* Ir7Y4Ge6 (space group Im-3m), neutral Y on the Ir site (4-fold site), supercell size: 34 atoms: r2SCAN N(E) within ~0.4 eV of EF 0.334 states/eV per atom
* CuAu3Ba2 (space group Fmmm), neutral missing Au atom (site 2 of 2), 36-atom cell, chemical potentials of the pure elements: MACE-MPA-0 (machine-learned potential) ΔEf 1.22 eV
* TiSc2O5 (space group Cmc21), Ca on the Sc site (site 1 of 2), site fraction 1/12: r2SCAN+rVV10 total spin magnetic moment of the cell 1 Bohr magnetons, largest atomic spin magnetic moment 0.484 Bohr magnetons
* Au2Pd6V (space group C2/m): r2SCAN N(E) within ~0.4 eV of EF 0.848 states/eV per atom, spin polarisation of the electronic states near the Fermi level 30.04 %, largest atomic spin magnetic moment 1.734 Bohr magnetons
* Fe2MnSi (space group Fm-3m): LDA N(E) within ~0.4 eV of EF 0.901 states/eV per atom, spin polarisation of the electronic states near the Fermi level 78.36 %, largest atomic spin magnetic moment 2.270 Bohr magnetons
* UWB4 (space group Cmmm), Zr substituting for U, 1 in 4: r2SCAN (remark: doubtful) substitutional energy -0.22 eV
* SnGa2ZnN4 (space group I-4): r2SCAN+D3(BJ) theoretical largest spacing between adjacent energy levels near the Fermi level 1.169 eV, theoretical E_gap (HOMO-LUMO) 1.169 eV
* Ti4Ir2Co (space group R-3m), neutral Co-on-Ir antisite, 28-atom cell: HSE03 N(E) within ~0.4 eV of EF 0.589 states/eV per atom, spin polarisation of the electronic states near the Fermi level 21.79 %, largest atomic spin magnetic moment 1.821 Bohr magnetons